DFT results

Crystal & Symmetry & System & Theory & Result \\
\hline
CsAuMgTe$_{2}$ & #67 & biaxial ε$_{∥}$ = -1.5%, (010) plane & GGA-PBEsol & lowest optical-branch frequency at the BZ center (negative for an imaginary mode) -26.21 1/cm \\
CoAgSn$_{4}$ & #123 & - & r²SCAN & lowest optical-branch frequency at the BZ center (negative for an imaginary mode) 55.22 1/cm \\
Zr2AgZn6 & P6/mmm & - & GGA-PBEsol & lowest optical-branch frequency at the BZ center (negative for an imaginary mode) 85.52 1/cm; ab-plane electron-phonon resistivity at 300 K 48.24 micro-ohm cm; phonon-limited resistivity along the c axis at 300 K 15.92 micro-ohm cm; electron-phonon mass enhancement parameter λ 0.466; electron MFP at 300 K 5.079 nm \\
Au$_{3}$Ag$_{2}$In & #187 & sheared by +1.5% between the [11$\bar{2}$0] and [0001] axes & GGA-PBEsol & lowest optical-branch frequency at the BZ center (negative for an imaginary mode) 31.61 1/cm \\
HgHf$_{2}$Ti & #123 & lattice fixed to that of MgHf$_{2}$Ti & PET-MAD-S 1.6 (machine-learned potential) & lowest optical-branch frequency at the BZ center (negative for an imaginary mode) 62.11 1/cm \\
BaRh2O6 & P-31m & on the lattice of CaRh2O6 & HSE & lowest optical-branch frequency at the BZ center (negative for an imaginary mode) 73.47 1/cm \\
IrAsTe & Pmn21 & +2% biaxial strain in the (100) plane & GGA-PBEsol & lowest optical-branch frequency at the BZ center (negative for an imaginary mode) 93.78 1/cm \\
Li$_{2}$SnSe$_{3}$ & #44 & - & SevenNet-0 (machine-learned potential) & lowest optical-branch frequency at the BZ center (negative for an imaginary mode) 51.92 1/cm \\
Ir2Cu2Rh & C2/m & - & PET-OMat-S (machine-learned potential) & lowest optical-branch frequency at the BZ center (negative for an imaginary mode) 56.82 1/cm \\
In$_{5}$Al$_{2}$As$_{4}$P$_{3}$ & #160 & sheared by +6.75% between the [1$\bar{1}$00] and [0001] axes & r²SCAN & lowest optical-branch frequency at the BZ center (negative for an imaginary mode) 27.45 1/cm \\
ScGaN$_{2}$ & #8 & +1% uniaxial strain parallel to [010] & GGA-PBEsol & lowest optical-branch frequency at the BZ center (negative for an imaginary mode) 131.8 1/cm \\
AlInGa2S4Se2 & P1 & - & r²SCAN & lowest optical-branch frequency at the BZ center (negative for an imaginary mode) 45.51 1/cm \\
ZrCo$_{3}$Al$_{2}$ & #123 & - & r²SCAN & lowest optical-branch frequency at the BZ center (negative for an imaginary mode) 123.5 1/cm \\
Ga$_{2}$AlAs$_{3}$ & #119 & at p = 1.5 GPa & r²SCAN & lowest optical-branch frequency at the BZ center (negative for an imaginary mode) 73.22 1/cm; mean κ$_{lat}$ (T = 300 K) 38.19 W/(m·K); lattice contribution to the thermal conductivity normal to the c axis at 300 K 41.41 W/(m·K); isotopically pure lattice thermal conductivity κ$_{pure}$ at 300 K, averaged over x, y and z 38.85 W/(m·K) \\
chalcopyrite CuBS$_{2}$ & - & - & r2SCAN+D3(BJ)-ATM & lowest optical-branch frequency at the BZ center (negative for an imaginary mode) 104.5 1/cm; ε$_{∞}$ (isotropic average) 7.806; static refractive index n(0) averaged over directions 2.794 \\
Pb$_{2}$Cd$_{2}$S$_{3}$Se & #166 & sheared by +2.4% between the [1$\bar{1}$00] and [0001] axes & GGA-PBEsol & lowest optical-branch frequency at the BZ center (negative for an imaginary mode) 45.74 1/cm \\